Simulation summary

Crystal  Space group  Case  Theory  Remark  Result
Al4Zn3La2Mg  No. 115  -  HSE  -  density of electronic states g(E) within roughly 0.4 eV on either side of the Fermi level 0.268 states/eV per atom
NbMoS2Se2  Pm  As substituting for Se (site 4 of 4), 1 in 8  rVV10  -  density of electronic states g(E) within roughly 0.4 eV on either side of the Fermi level 0.433 states/eV per atom
Ni6CoTi  No. 123  lithium-on-nickel substitution (site 1 of 2), 1 in 24  r²SCAN  -  density of electronic states g(E) within roughly 0.4 eV on either side of the Fermi level 0.769 states/eV per atom; degree of spin polarisation around EF -63.64 %; total spin magnetic moment of the cell 15.61 Bohr magnetons; highest spin magnetic moment among all atomic sites 2.163 Bohr magnetons
Sn2TaSSe5  No. 8  neutral interstitial fluorine, 27-atom cell  rev-vdW-DF2  -  density of electronic states g(E) within roughly 0.4 eV on either side of the Fermi level 0.255 states/eV per atom
TiMnInS3  No. 63  -  GGA-PBEsol  not the ground state  density of electronic states g(E) within roughly 0.4 eV on either side of the Fermi level 0.552 states/eV per atom; degree of spin polarisation around EF -31.43 %; highest spin magnetic moment among all atomic sites 2.678 Bohr magnetons
ReW3S7Se  No. 156  -  rVV10  -  density of electronic states g(E) within roughly 0.4 eV on either side of the Fermi level 0.220 states/eV per atom
ZnTi2N  No. 194  palladium-on-zinc substitution, 1 in 8  HSE  -  density of electronic states g(E) within roughly 0.4 eV on either side of the Fermi level 0.358 states/eV per atom
Ni2UGe2  No. 139  -  GGA-PBEsol  -  density of electronic states g(E) within roughly 0.4 eV on either side of the Fermi level 1.663 states/eV per atom; highest spin magnetic moment among all atomic sites 1.795 Bohr magnetons
PtRuTa2  No. 139  -  DFT-LDA  -  density of electronic states g(E) within roughly 0.4 eV on either side of the Fermi level 0.741 states/eV per atom
AlZn3  No. 123  neutral antisite zinc on the aluminum sublattice, 32-atom cell  r²SCAN  -  density of electronic states g(E) within roughly 0.4 eV on either side of the Fermi level 0.279 states/eV per atom
AlCuCo  No. 156  neutral copper vacancy, 27-atom cell  r²SCAN  -  density of electronic states g(E) within roughly 0.4 eV on either side of the Fermi level 0.518 states/eV per atom; degree of spin polarisation around EF -32.32 %; total spin magnetic moment of the cell 13.04 Bohr magnetons; highest spin magnetic moment among all atomic sites 1.559 Bohr magnetons
Ge3C  Imm2  -  GFN1-xTB (tight binding)  -  density of electronic states g(E) within roughly 0.4 eV on either side of the Fermi level 0.069 states/eV per atom; VRH shear modulus G 50.05 GPa; aggregate Young's modulus Y (VRH) 128.3 GPa; frequency of the highest optical mode at Γ in the computed cell 518.0 cm-1; ΔE_mix vs. P63/mmc Ge and P63/mmc C 699.3 meV/atom; Poisson's ratio (Hill) 0.282